Simulation summary

crystal, system, method, "closest chlorine–silicon distance, charge state +1 [angstrom]", displacement of Cl from the lattice site in charge state +1 [angstrom], "closest chlorine–zirconium distance, charge state -1 [angstrom]", displacement of Cl from the lattice site in charge state -1 [angstrom]
zircon-type ZrSiO4, Cl substitutional on O (Cl_O), r2SCAN, 2.05, 0.36, 2.36, 0.24